## MgHg3STe3 [Pmm2]
DFT-r2SCAN results
median energy of the optical transitions: 3.161 eV

## orthorhombic AsIrTe [Pca2₁], uniaxially strained by -2.25% along [010]
DFT-r2SCAN results
median energy of the optical transitions: 3.788 eV
energy relative to the unstrained cell: 9.776 meV/atom
uniaxial stress, positive in tension: -7.053 GPa

## tetragonal CrO₈SiY₂ [I4̄], under an applied pressure of 6 GPa
mTASK results
median energy of the optical transitions: 5.849 eV

## AlNbF8 [Amm2]
r²SCAN+D3(BJ) results
median energy of the optical transitions: 11.55 eV

## cubic H₆Rb₃Rh [Fm3̄m], under an applied pressure of 3 GPa
AK13 results
median energy of the optical transitions: 9.849 eV

## LiAlSe2 [Cm]
DSH results
median energy of the optical transitions: 7.620 eV

## RaPtCl6 [R-3m], -0.75% biaxial strain in the (0001) plane
DFT-PBEsol results
median energy of the optical transitions: 5.662 eV
energy relative to the unstrained cell: 0.455 meV/atom
mean in-plane stress, positive in tension: -0.273 GPa

## Sn3HfS3Se5 [P3m1]
HLE17 results
median energy of the optical transitions: 4.642 eV

## monoclinic AuF₃ [C2/m]
r²SCAN+D3(BJ) results
median energy of the optical transitions: 6.307 eV

## trigonal Cl₆Mg₂Pb [P3̄1m], +2.25% [11̄00]/[112̄0] shear strain
DFT-PBEsol results
median energy of the optical transitions: 8.490 eV
energy relative to the unstrained cell: 0.633 meV/atom
shear stress: 0.364 GPa

## trigonal I₂SeSr₂ [P3̄m1], at the lattice parameters of Sr₂TeI₂
r²SCAN+D3(BJ) results
median energy of the optical transitions: 6.953 eV

## monoclinic S₄SeTi [P2/m], -1.2% isotropic strain within the (100) plane
DFT-r2SCAN results
median energy of the optical transitions: 2.387 eV

## MgO₃Si post-perovskite, under an applied pressure of 3 GPa
DFT-r2SCAN results
median energy of the optical transitions: 14.60 eV

## cubic Ba₂HgMoO₆ [Fm3̄m]
DFT-HSE06 results
remark: doubtful: two programs disagree under PBEsol
median energy of the optical transitions: 8.032 eV

## rhombohedral BiCs₆SbSe₆ [R3m]
TASK results
median energy of the optical transitions: 7.178 eV

## monoclinic InNa₄S₈ScY₂ [C2/m]
DFT-r2SCAN results
median energy of the optical transitions: 6.244 eV

## monoclinic InLuSr₂Te₄ [P2/m]
DFT-r2SCAN results
median energy of the optical transitions: 4.241 eV

## monoclinic AlAuSe₄Sn [C2], I4̄-type ordering
GW (G0W0@HSE06) results
median energy of the optical transitions: 4.962 eV

## monoclinic Al₄BaCaO₈ [Pm]
DFT-r2SCAN results
median energy of the optical transitions: 12.36 eV

## triclinic Ag₂GeMgSe₄ [P1]
sX-LDA results
median energy of the optical transitions: 5.109 eV

## tetragonal Cs₂FGaH₄ [P4/mmm], at the lattice parameters of Cs₂AlH₄F
DFT-PBEsol results
median energy of the optical transitions: 7.533 eV

## orthorhombic AlGaIn₂N₄ [Amm2], [100] axis strained by +1%, remaining dimensions unchanged
DFT-r2SCAN results
median energy of the optical transitions: 6.563 eV
energy relative to the unstrained cell: 1.107 meV/atom
uniaxial stress, positive in tension: 2.971 GPa

## Sb2STe2 [P2/m], +1% uniaxial strain along [010]
r²SCAN+D3(BJ) results
median energy of the optical transitions: 1.836 eV
energy relative to the unstrained cell: 0.573 meV/atom
uniaxial stress, positive in tension: 0.620 GPa

## β-SSn [Cmcm], uniaxially strained by -0.8% along [010]
r²SCAN+rVV10 results
median energy of the optical transitions: 2.818 eV
energy relative to the unstrained cell: 0.298 meV/atom
uniaxial stress, positive in tension: -0.446 GPa

## In4GaB2P7 [Imm2], +3% biaxial strain in the (010) plane
DFT-PBEsol results
median energy of the optical transitions: 3.733 eV
energy relative to the unstrained cell: 15.84 meV/atom
mean in-plane stress, positive in tension: 4.172 GPa

## Li5AgS4 [C2/m]
HSE06+BSE results
median energy of the optical transitions: 2.288 eV

## tetragonal BaO₃Ti [P4mm], +5.4% [100]/[001] shear strain
DFT-PBEsol results
median energy of the optical transitions: 6.426 eV
energy relative to the unstrained cell: 11.71 meV/atom
shear stress: 5.816 GPa

## trigonal Al₆As₃In₂Sb₅ [P3m1], -1.5% isotropic strain within the (0001) plane
TASK results
median energy of the optical transitions: 4.949 eV

## cubic Xe [Im3̄m], under an applied pressure of 1 GPa
r²SCAN+D3(BJ) results
median energy of the optical transitions: 10.56 eV

## orthorhombic La₃Mg₂O₈Y [Amm2]
DFT-r2SCAN results
median energy of the optical transitions: 8.536 eV

## pyrite-type GeN₂, uniaxially strained by -3% along [111]
DFT-PBEsol results
median energy of the optical transitions: 8.035 eV
energy relative to the unstrained cell: 14.54 meV/atom
uniaxial stress, positive in tension: -17.90 GPa

## rhombohedral BrPPbSr [R3m]
MS0 results
median energy of the optical transitions: 4.541 eV